Simulation summary

B3LYP-D4/C-PCM run on the second transition state in the aqueous oxidation of the Ga-Sb bond of GaCl2(H2O)-SbH2 (a cluster model of GaSb) by H2O2, 3 further explicit waters, etchant at 1 mol/L, multistep oxidation; at this point: Ga-O forms and Ga-Sb breaks finished: Ga–Sb distance to the leaving group = 2.765 Å, imaginary-mode frequency νi (magnitude) = 82 cm-1, interatomic distance r(Ga-O) for the developing bond = 2.967 Å, attack angle relative to the bond to the leaving group = 176 deg